Computed values

- Be2Hf in P6/mmm, +1.5% uniaxial strain along [11-20]: GGA-PBEsol lowest optical phonon at the zone centre (negative if imaginary) 366.8 cm⁻¹
- hcp ruthenium in P6$_3$/mmc, biaxial ε$_∥$ = +1.6%, (0001) plane: GFN1-xTB (tight binding) lowest optical phonon at the zone centre (negative if imaginary) 153.9 cm⁻¹
- Fe3Co3Ni in I4mm: EAM (force field) lowest optical phonon at the zone centre (negative if imaginary) 89.22 cm⁻¹
- AgIn$_4$ in I4$_1$/a: PET-OMat-S (machine-learned potential) lowest optical phonon at the zone centre (negative if imaginary) 34.53 cm⁻¹
- Nb$_2$PtAl$_3$ in P6$_3$/mmc: SevenNet-l3i5 (machine-learned potential) lowest optical phonon at the zone centre (negative if imaginary) 71.19 cm⁻¹
- Sc$_4$SbS$_2$ in Cmcm: PET-OMAD-S (machine-learned potential) lowest optical phonon at the zone centre (negative if imaginary) 52.84 cm⁻¹
- ZrMnPd$_6$ in P4/mmm: PET-OMat-S (machine-learned potential) lowest optical phonon at the zone centre (negative if imaginary) 96.93 cm⁻¹
- KLaSn2O6 in P4/mmm: GGA-PBEsol lowest optical phonon at the zone centre (negative if imaginary) 34.38 cm⁻¹, mean electronic relative permittivity 4.631, long-wavelength refractive index (mean over directions) 2.152, birefringence (extraordinary less ordinary index) -0.023